When Ag on a lattice site in silicon (charge -2, spin 1/2, about C1 symmetry, nucleus: Si with 4 Si at 2.36 to 2.37 Å, 7.64 Å from the atom with the most spin) is calculated with HSE06, the net unpaired spin inside the atomic Voronoi polyhedron is 0.029 electrons, the local s-channel spin population (PAW-sphere projection) is 0.003 electrons, the net p-electron spin within the atom's projector augmented-wave sphere is 0.010 electrons and the Nd↑ − Nd↓ in the atom's PAW sphere is 0.001 electrons.